Calculated properties

amorphous In-Ga-Zn oxide (In:Ga:Zn = 1:2:1), Ga atom (bonded to 4 O; 3.54 Å from the defect) at an O vacancy (charge +2; the missing O was bonded to 1 In, 2 Ga and 1 Zn; nearest metals In at 2.2 Å, Ga at 2.3 Å, Ga at 2.3 Å, Zn at 2.4 Å and Ga at 3.2 Å)
functional: LAK on r2SCAN geometries
remark: such values missed their lab check; a learned potential made the glass; includes a lasting rearrangement of the glass
quadrupole coupling C_Q of ⁷¹Ga: 15.1 MHz

amorphous ternary oxide containing gallium and zinc in a mole ratio of 5 to 1, Ga atom (bonded to 4 O; 2.68 Å from the defect) at interstitial H (charge +1; as a hydroxyl; nearest metals Ga at 2.5 Å, Ga at 2.6 Å, Ga at 2.6 Å, Ga at 2.7 Å and Ga at 3.3 Å)
functional: r2SCAN meta-GGA
remark: such values missed their lab check; a learned potential made the glass; includes a lasting rearrangement of the glass
quadrupole coupling C_Q of ⁷¹Ga: 19.3 MHz
field-gradient asymmetry η: 0.62

amorphous oxide with a metal composition of In:Ga:Zn = 1:4:1, Ga atom (bonded to 5 O; 3.82 Å from the defect) at an O vacancy holding one H (charge -1; as H on metal; the missing O was bonded to 1 In, 1 Ga and 1 Zn; nearest metals Ga at 1.5 Å, In at 1.8 Å, Zn at 2.3 Å, In at 3.4 Å and Ga at 3.6 Å)
functional: r2SCAN meta-GGA
remark: such values missed their lab check; a learned potential made the glass; metals trap two of the electrons, and in HSE06 such forms are almost never as stable as charge +1
quadrupole coupling C_Q of ⁷¹Ga: -14.0 MHz
field-gradient asymmetry η: 0.43

amorphous ternary oxide containing indium and gallium in a mole ratio of 1 to 5, Ga atom (bonded to 4 O at 1.82 to 1.86 Å), quenched sample no. 5, free of defects
functional: r2SCAN with semicore states
remark: such values missed their lab check; a learned potential made the glass
quadrupole coupling C_Q of ⁷¹Ga: -19.0 MHz